Task: estimate the r2SCAN meta-GGA result for Sr4YIn5 [P4/mmm, No. 123].
Answer: ε1 at 633 nm -7.2 and imaginary dielectric function ε2(633 nm) 15

Task: estimate the r2SCAN meta-GGA result for Pd8InSn2 [C2/m, No. 12].
Answer: ε1 at 633 nm -5.5 and imaginary dielectric function ε2(633 nm) 15

Task: estimate the r2SCAN meta-GGA result for Hf2Ir5Ga [Pbam].
Answer: ε1 at 633 nm 14 and imaginary dielectric function ε2(633 nm) 20

Q: What does r2SCAN meta-GGA give for Ni5Zn2Ga [I4/mmm, No. 139]?
A: The ε1 at 633 nm is -9.9 and the imaginary dielectric function ε2(633 nm) is 16.

Q: What does r2SCAN meta-GGA give for Hf4AuC2 [Cmcm, No. 63]?
A: The ε1 at 633 nm is -0.91 and the imaginary dielectric function ε2(633 nm) is 12.

Q: What does r2SCAN meta-GGA give for B2 ScAu?
A: The ε1 at 633 nm is -3.0 and the imaginary dielectric function ε2(633 nm) is 5.6.

Q: What does r2SCAN meta-GGA give for LaNiAl2 [Cmcm]?
A: The ε1 at 633 nm is -2.6 and the imaginary dielectric function ε2(633 nm) is 20.

Q: What does r2SCAN meta-GGA give for LaPtSn2 [Cmcm]?
A: The ε1 at 633 nm is 5.5 and the imaginary dielectric function ε2(633 nm) is 18.